[r²SCAN] ordered Hf0.5Zr0.5O2 (P-1, No. 2), Au(i) defect, ordered alloy (remark: this charge state isn't settled): closest gold–oxygen distance, charge state -2 = 2.26 Å, closest gold–oxygen distance, charge state -3 = 2.32 Å